DFT results

Calculations on BaSe2S (P-421m) with r2SCAN+rVV10 and r2SCAN (remark: signs depend on the cell's orientation) yield a piezoelectric tensor component e14 of -0.30 C/m² and a piezoelectric tensor component e36 of -0.35 C/m². With HSE06 with spin–orbit coupling, we obtain for electrons in CaAgBiF6 (P42nm) (remark: The electrons are so heavy that they may hop rather than move in bands, which the calculation assumes) a S at carrier concentration 1e+18 cm⁻³ and T = 600 K of -797 uV/K, a S at carrier concentration 1e+19 cm⁻³ and T = 600 K of -599 uV/K, a S at carrier concentration 1e+20 cm⁻³ and T = 600 K of -400 uV/K and a S at carrier concentration 1e+21 cm⁻³ and T = 600 K of -199 uV/K. Calculations on holes in LaAuSn (P63mc) with r2SCAN with spin–orbit coupling (remark: The undoped crystal's own electrons and holes change the coefficient by 10 μV/K or more up to 10²⁰ per cm³ at 300 K, up to 10²⁰ at 600 K and up to 10²⁰ at 900 K, and the second set's often at heavier doping and lower temperature too. Those values, of which some even have their sign reversed, hang on the overlap, and on giving electrons and holes the same relaxation time. r2SCAN can close a real gap) yield a S at carrier concentration 1e+18 cm⁻³ and T = 300 K of -22 uV/K, a S at carrier concentration 1e+19 cm⁻³ and T = 300 K of -20 uV/K, a S at carrier concentration 1e+20 cm⁻³ and T = 300 K of 9 uV/K and a S at carrier concentration 1e+21 cm⁻³ and T = 300 K of 24 uV/K. With r2SCAN+rVV10, we obtain for As2Se3 (P-3m1) (remark: without LO-TO splitting) a maximum zone-center phonon frequency (no LO-TO splitting) of 257 cm^-1. Calculations on ZnMnWO₆ (zinc manganese tungsten oxide) (P4₂nm) with r2SCAN+U and HSE06 yield an electronic dielectric constant of 6.43, an ε0 − ε∞ of 20.6, a n of 2.54, a Δn of 0.100, a reflectivity below the band gap of 0.189 and an αe of 14.4 Å³ per formula unit. With r2SCAN, we obtain for Sr₂ZnGe₂O₇ melilite a highest phonon frequency ω_max of 863 cm^-1, a zone-center wavenumber νLO of the highest longitudinal mode of 863 cm^-1, a mean phonon frequency of 343 cm^-1, a Debye temperature from the first moment of the phonon density of states of 658 K, a largest gap in the vibrational density of states (VDOS) of 151 cm^-1 and a zero-point vibrational energy of 63.8 meV atom⁻¹. Calculations on Co₂(TeO₃)F₂ (Pnma) with r2SCAN+U yield a √⟨u_a²⟩ of O at 298 K of 0.103 Å, an RMS atomic displacement (O, b axis, 298 K) of 0.078 Å, a 298 K rms displacement ⟨u_c²⟩^(1/2) of oxygen atoms of 0.099 Å, a √⟨u_a²⟩ of F at 298 K of 0.085 Å, an RMS atomic displacement (F, b axis, 298 K) of 0.124 Å and a 298 K rms displacement ⟨u_c²⟩^(1/2) of fluorine atoms of 0.096 Å. With r2SCAN+U, we obtain for FeGaRuO₆ (iron gallium ruthenium oxide) (P3̄1c) (600 K) a 50% quantile of the κL-weighted phonon frequency distribution for a 100 nm grain size of 83 cm^-1 and a 90% quantile of the κL-weighted phonon frequency distribution for a 100 nm grain size of 210 cm^-1. With PBEsol, we obtain for Ti3P-type Nb3Si (P42/n) an a-axis resistivity at 300 K of 110 micro-ohm cm and an electrical resistivity along the c axis at 300 K of 110 micro-ohm cm. Calculations on SrCu₂(BO₃)₂ (I4̄2m) (300 K) with r2SCAN yield a frequency at 50% cumulative lattice thermal conductivity of 115 cm^-1 and a frequency at 90% cumulative lattice thermal conductivity of 412 cm^-1. Calculations on CsTmZnSe₃ (cesium thulium zinc selenide) (Cmcm) with r2SCAN+rVV10 yield a √⟨u_a²⟩ of Zn at 298 K of 0.111 Å, an RMS atomic displacement (Zn, b axis, 298 K) of 0.129 Å, a 298 K rms displacement ⟨u_c²⟩^(1/2) of zinc atoms of 0.099 Å, a √⟨u_a²⟩ of Se at 298 K of 0.098 Å, an RMS atomic displacement (Se, b axis, 298 K) of 0.107 Å and a 298 K rms displacement ⟨u_c²⟩^(1/2) of selenium atoms of 0.098 Å. With r2SCAN+rVV10, we obtain for MgCdSn₂P₄ (magnesium cadmium tin phosphide) (I4̄) (300 K) a κL of 15 W/mK, a phonon thermal conductivity of the isotopically pure crystal of 15 W/mK, a polycrystalline lattice thermal conductivity (100 nm grain size) of 4.8 W/mK, a lattice contribution to the thermal diffusivity of 9.8 mm²/s, an isochoric heat capacity per unit volume of 1.48 MJ/(m³ K) and a heat-capacity-weighted anharmonic linewidth (% of frequency) of 0.59. Calculations on ZrIn3 (I4/mmm) with r2SCAN yield a lattice vibrational free energy at 50 K of 21 meV atom⁻¹, a lattice vibrational free energy at 100 K of 15 meV atom⁻¹, a lattice vibrational free energy at 200 K of -11 meV atom⁻¹, a lattice vibrational free energy at 298 K of -48 meV atom⁻¹, a lattice vibrational free energy at 600 K of -207 meV atom⁻¹ and a lattice vibrational free energy at 1000 K of -477 meV atom⁻¹. Calculations on RuBi₄I₂ (ruthenium bismuth iodide) (I4/m) (600 K) with r2SCAN+rVV10 yield a cubic anharmonicity of the forces at classical thermal amplitudes as a percentage of the harmonic term of 26, a 100 × τ_4ph⁻¹/τ_total⁻¹ for heat-carrying modes of 24 and a Wigner coherence term as a percentage of total κL of 19. With r2SCAN, we obtain for SrSi₇P₁₀ (P1) (remark: signs depend on the cell's orientation) an ionic contribution to the Pockels coefficient r11 of 1.04 pm/V, an ionic contribution to the Pockels coefficient r32 of 0.10 pm/V, an ionic contribution to the Pockels coefficient r43 of -0.40 pm/V, an ionic contribution to the Pockels coefficient r13 of 0.06 pm/V, an ionic contribution to the Pockels coefficient r51 of 0.04 pm/V and an ionic contribution to the Pockels coefficient r62 of -0.01 pm/V. Calculations on the Nb-Co-Ni compound Nb₄CoNi (I422) with r2SCAN yield a highest phonon frequency ω_max of 317 cm^-1, a mean phonon frequency of 177 cm^-1, a Debye temperature from the first moment of the phonon density of states of 340 K, a largest gap in the vibrational density of states (VDOS) of 0 cm^-1, a zero-point vibrational energy of 32.9 meV atom⁻¹ and a specific isochoric heat capacity cv at T = 298 K of 0.286 J/(g K).